Simulation summary

HSE06@PBE gives zinc-blende CdTe (F-43m) a calculated band gap E_g of 1.26 eV. When it is measured, the band gap is 1.43 eV (zincblende, 298 K).

r2SCAN predicts that Pt3Pd4NiSi8 (Pm) (at 12 GPa) has a calculated band gap E_g of 0.00 eV.

r2SCAN+rVV10 gives orthorhombic SnGeS2 (Pmn21) (keeping the SnGeSe2 lattice) a calculated band gap E_g of 1.56 eV.

PBE gives monoclinic B3Ta3N8 (Pm) a calculated band gap E_g of 0.87 eV.